rev-vdW-DF2//r²SCAN+rVV10 predicts that the reaction O-H* + Hf(NMe2)4 → O-Hf(NMe2)3* + HNMe2 (Hf(NMe2)4 = tetrakis(dimethylamido)hafnium) at a full inhibitor layer of aniline (bound by aniline + OH* → C6H6N* + H2O; 2.7 per nm²) on amorphous TiO2 with 4.1 OH/nm² (1.46 nm² surface unit cell) (remark: not checked against measurements; a surface atom is drawn up, over an unknown barrier; one patch of a glass that a learned potential made) has a reaction energy (from the separated reactants to the adsorbed products) of -1.82 eV and a reaction energy (from the separated reactants to the separated products) of -0.46 eV. RPBE//rev-vdW-DF2 predicts that Hf2Al (#140) has an energy of formation of -0.27 eV/atom. PBEsol on HSE06 geometries predicts that Fe on Ga's site in β-Ga2O3 (C2/m) (charge +1, spin 2, on the Ga site with 6 O at a mean 2.00 Å, about C1 symmetry, nucleus: Fe with 6 O at 1.84 to 2.16 Å, part of the defect and with the most spin) (remark: the ground state is unsure) has a net spin on the atom (in its Voronoi cell) of 3.198 electrons. r²SCAN+rVV10 predicts that an unsupported 12-cation-layer (101) slab cleaved from ferroelectric o-HfO2 (Pca21) (c-axis polarization, per 36 Å² cell: 1 extra OH⁻ on the positive side, 1 extra H⁺ on the negative side) (remark: not checked against measurements; sensitive to the arrangement of H; the k-mesh can miss a band edge) has an ionisation energy (polarization's positive face) of 6.32 eV, an ionisation energy (polarization's negative face) of 5.92 eV, an electron affinity (polarization's positive face) of 2.04 eV, an electron affinity (polarization's negative face) of 1.64 eV and a calculated band gap (counting any surface states) of 4.27 eV. ωB97M-V//ωB97X-D3(BJ) gives the reaction of Ni(CH2CHCH2)2 with HCl to form Ni(CH2CHCH2)Cl and CH3CHCH2 in the gas phase (remark: this method missed its lab check on transition metals' reaction enthalpies) a reaction enthalpy at 298 K of -24.7 kJ/mol, a Gibbs energy of reaction at 100 °C and 1 bar of -47.2 kJ/mol, a Gibbs energy of reaction at 200 °C and 1 bar of -52.6 kJ/mol, a Gibbs energy of reaction at 300 °C and 1 bar of -57.8 kJ/mol and a Gibbs energy of reaction at 400 °C and 1 bar of -62.8 kJ/mol. DFT-PBEsol gives Cl_i in zinc-blende aluminum arsenide (at the energy minimum of the migration path) (remark: not checked against measurements) a relaxation volume (charge +1, Fermi level at the valence band top) of 21.3 Å³ and a relaxation volume (charge +1, Fermi level at the conduction band bottom) of 17.5 Å³. HISS gives V_Ge in zinc-blende Si0.5Ge0.5 (atomically ordered alloy, net magnetization 0 μB/cell (q = 0), 1 μB/cell (q = -1)) (remark: the same atoms are lower as another defect; a lower electronic state was found; the spin is unsure; such values missed their lab check) a vertical emission energy if radiative (electron capture at charge 0) of 0.45 eV, a vertical photoionization energy (electron release from charge -1) of 0.87 eV, a vertical emission energy if radiative (hole capture at charge -1) of 0.48 eV and a vertical photoionization energy (hole release from charge 0) of 0.90 eV. DFT-r2SCAN gives a nearest-neighbor F_i–B_Ge pair in α-germanium (at the measured lattice, charge 0, atom: Ge with 1 F at 1.97 Å and 3 Ge at 2.42 to 2.43 Å, 2.0 Å from the defect) a Bader charge of Ge (ground state) of 0.36 e and a change in the Bader charge of Ge (from the perfect crystal) of 0.36 e. PBE0-D3(BJ)//ωB97X-D3(BJ) gives gaseous CrO2Cl2 (name: dichlorodioxochromium) (remark: not checked against measurements; the double hybrid and the other functionals disagree) a vertical ionization energy of 11.82 eV, an adiabatic ionization energy (the cation is rearranged) of 11.26 eV, a vertical electron affinity of 3.47 eV, an adiabatic electron affinity of 3.98 eV and an anion vertical detachment energy of 4.39 eV. DFT-r2SCAN predicts that a molecule of O2 occupying an interstice in an amorphous oxide of In and Ga in the atomic ratio 2:1 (charge 0, as a triplet O2 molecule, with O bonded to In at 2.60 Å, and O bonded to In at 2.54 Å) (remark: a learned potential made the glass) has a O-O bond length of 1.210 Å, a highest harmonic wavenumber of the defect's atoms, with the host held of 1522 cm-1 and a mean Bader charge of that O of -0.07 e. optB88-vdW//rev-vdW-DF2 predicts that NH2 adsorbed on the Ir(111) surface (remark: the same calculation in rev-vdW-DF2 missed its lab check) has a formation energy (against NH3(g) and H2(g)) of -0.47 eV. rev-vdW-DF2 gives a layer of atomic O on the Si-terminated PtSi(011) surface (axes b < a < c, 10.1 O atoms/nm²) (remark: this method missed its lab check on pure metals; metastable, as a structure with a displaced host atom lies over 1 eV lower) a mean adsorption energy per O atom (O taken from gaseous H2O minus H2, negative if exothermic) of 0.24 eV. PBE0-D3(BJ)//ωB97X-D3(BJ) predicts that the product complex of the gas-phase reaction Si(CH3)3(OCH3) + Si(OH)(NH2)3 → Si(CH3)3(OSi(NH2)3) + CH3OH (singlet; second reactant: a molecular model of a silanol on nitride; surface modeled: silicon nitride) (remark: not checked against measurements) has an enthalpy at 298 K relative to the separated reactants of -56.3 kJ/mol. r²SCAN (VASP) predicts that Al vacancy at an intrinsic stacking fault on the (111) plane of Al (aluminum) (#225) (remark: not checked against measurements) has a segregation energy (on the site nearest the fault plane, negative if bound) of -0.053 eV. r²SCAN+rVV10 gives a single adsorbed cobalt atom on (100)-oriented copper strained 3% in biaxial tension (remark: this method missed its lab check on metal adatoms) an adsorption energy from the free atom (negative if bound) of -3.478 eV. PBEsol ΔSCF on r²SCAN+rVV10 geometries predicts that an Al atom (in CH3Al; bonded to C, and to 2 O of the surface) of the adsorbed product of the step O-H* + O-AlMe2* → (O)2AlMe* + CH4 (earlier: AlMe3 monomer binds at O-H and loses Me as CH4) on amorphous SiO2 with 4.1 OH groups/nm² (at a coverage of 0.69/nm²) (remark: not checked against measurements; one small patch, and a learned potential made the glass; the surface is metastable, as it has a lower form; the product may have lower forms) has a core-level Al 2p3/2 binding-energy shift (relative to Al bonded to 3 C in gaseous AlMe3) of 1.32 eV. optB88-vdW//rev-vdW-DF2 predicts that the reaction Ru(C6H6)(chd)* → Ru(cyclo[CH2CHCHCHCHCH])(C6H6)* + H* on Ru(0001) precovered with 7.5 NH per nm² (1.59 nm² cell, chd: 1,3-cyclohexadiene) (remark: the same calculation in rev-vdW-DF2 missed its lab check on clean surfaces' barriers; it binds differently on the clean surface) has an energy of the transition state less that on the clean surface, both relative to the gas of 0.49 eV. a mean-field microkinetic model on r²SCAN+rVV10//rev-vdW-DF2 (worse than guessing on published processes) predicts that thermal ALD of CoAl on Al/Co-terminated CoAl(110) using Co(CH2CHCH2)(CO)3 and then Al(CH3)3 (doses: 10 Pa for 2 s then 100 Pa for 10 s, with 5 s purges) (remark: this model missed its lab check; growth from the precursor alone may be false; the model has no sink for the precursor's carbon, so any that stays limits growth; the slab's lower magnetic state isn't used; unlimited, CVD-like growth from an endless supply of gas, off the film's composition, with solid C favoured; the co-reactant alone keeps depositing its own metal) has a net Al growth per cycle (400 °C) of 28 atoms/nm² and a net Co growth per cycle (400 °C) of 2.5 atoms/nm². RPBE at r²SCAN's lattice gives C_O in bixbyite indium oxide (charge +2, C1 symmetry, local vibrational mode: the highest of 3, mainly a stretch of O-C) (remark: its lab check passed, but had no case like this) a harmonic wavenumber of 1404 cm-1. r²SCAN+rVV10 gives the band of the rock of NH2 bonded to Al (the higher in wavenumber of 2 such; one mode per cell) at the reacting site after the step N-H* + Hf(NMe2)4 → N-Hf(NMe2)3* + HNMe2 on saturated AlN(10-10) with one Al–NH2 bond per topmost Al and one N–H bond per topmost N (0.9 nm² supercell) (remark: noisy force constants; the product may have lower forms; less sure, as it couples to atoms that were held) a share of the named motion in the band of 71 %. DFT-r2SCAN gives an O atom (bonded to 2 In and 1 Zn; 3.21 Å from the defect) at an O vacancy holding one H (charge +1; as H on metal; the missing O was bonded to 3 In; nearest metals In at 2.0 Å, In at 2.0 Å, In at 2.2 Å, Ga at 3.5 Å and Zn at 3.7 Å) in amorphous In-Ga-Zn oxide (In:Ga:Zn = 3:1:2) (remark: not checked against measurements; a learned potential made the glass; without the cell's charged background, about 0.2 eV higher per unit of positive charge; with the core hole its sign may differ) an initial-state O 1s binding-energy shift (relative to its element's mean in the defect-free film) of -0.10 eV and an initial-state O 1s binding-energy shift (relative to the same atom without the defect) of 0.17 eV. CCSD(T)//ωB97X-D3(BJ) predicts that the gas-phase dissociative ionization e⁻ + Zn(OSiMe3) → Zn⁺ + OSiMe3 + 2 e⁻ (remark: not checked against measurements) has a thermochemical threshold energy at 0 K of 11.60 eV. DFT-HSE06 gives N_O in amorphous Ga-Zn oxide (Ga:Zn = 1:5) (O site with Zn nearest neighbors at 1.85, 1.94, 2.02 and 2.44 Å before doping, E_C − E_F = 0, energies referred to ½N2 and ½O2) (remark: a learned potential made the glass; not checked against measurements, and a related check on crystals missed; one site in one model; includes a lasting rearrangement of the glass) a formation energy (charge -1) of 3.26 eV. TASK on r²SCAN geometries predicts that Ga-site-doped GaAs (F-43m) with 6.9×10²⁰ Cd atoms per cm³ (3.12% of that sublattice) (neutral dopants in a periodic supercell, undoped r2SCAN lattice parameters, without SOC) (remark: not checked against measurements) has a Fermi level below the valence band edge (undoped host with as many holes in jellium) of 0.235 eV. HSE06-D3//r²SCAN+rVV10 gives clean Cu2O(111) with adsorbed MoOCl4 (adsorbed as the whole molecule, 0.81 per square nanometre) (remark: not checked against measurements; partly dissociated, with a bond stretched by over 18%; the gap nearly closes, so it's sensitive to the cell and method; distant slab atoms move, so it may depend on the cell's size; the surface is metastable, as it has a lower form; at best metastable, as a reacted form is lower in r2SCAN+rVV10) an adsorption energy (negative if bound) of -3.70 eV. rev-vdW-DF2 gives freestanding monolayer 2H-MoTe2 with CH at the Te site a most stable charge with Fermi level in mid gap of -1 e. optB88-vdW//rev-vdW-DF2 predicts that the reaction SiH2N(C(CH3)(NCH(CH3)2))(CH(CH3)2)* → SiHN(C(CH3)(NCH(CH3)2))(CH(CH3)2)* + H* on Ni/Si-terminated NiSi(010) (axes b < a < c) (remark: not checked against measurements) has a reaction energy (each species adsorbed separately) of -0.07 eV. r²SCAN + T-matrix and Boltzmann transport gives Cl_O in periclase (magnesium oxide) (net charge +1 per defect, number density 1 x 10^20/cm^3, scattering by free charge carriers excluded) (remark: this method missed its lab check on dopants that give free carriers; the defect's scattering is probably a little low) a lattice thermal conductivity at 300 K (with only the defect's force-constant change) of 43.9 W/(m K). r²SCAN + T-matrix predicts that Ti_B in cubic boron nitride (in the q = +1 charge state) (remark: not checked against measurements; the defect's scattering is probably a little low; a weak resonance can come from the cell's size) has a resonant phonon-scattering frequency of 6.7 THz. ωB97M-V//ωB97X-D3(BJ) predicts that gaseous HfCl2(OtBu) (name: (tert-butoxo)dichlorohafnium) has a change in the cation's energy on relaxing from the neutral's geometry of -0.28 eV and a change in the anion's energy on relaxing from the neutral's geometry of -0.03 eV. ωB97M-V/SMD//B3LYP-D4 with 12 explicit outer waters plus a DLPNO-CCSD(T) correction found without them predicts that the aqueous equilibrium [Zn(H2O)6]²⁺ + C2H3N3 ⇌ [Zn(C2H3N3)(H2O)5]²⁺ + H2O (ligand, in any protonation state: 1,2,3-triazole) (remark: the same calculation in ωB97M-V/SMD missed its lab check; the method's mean absolute error on like measurements is 2.3 log units) has a log10 of the binding constant at 25 °C of 2.3. r²SCAN+rVV10 gives antipolar o-ZrO2 (Pbca) with 12.5% Gd cation substitution compensated by 3.12% vacancies on the O sublattice (zero pressure, one Zr28Gd4O62 SQS) (remark: not checked against measurements; a more distorted form of the stress-free polar phase is lower) an energy relative to the polar Pca21 phase of -16.3 meV per formula unit.